compound  space group  system  theory  remark  result
CoPtSi4  R-3m, No. 166  -  DFT-r2SCAN  doubtful: it includes the strain energy of another functional's geometry  formation energy -0.43 eV/atom
In2AlAs2Sb  P3m1  Ge substituting for Al, 1 in 4  PBE+D3  doubtful: it includes the strain energy of another functional's geometry  substitution energy 1.05 eV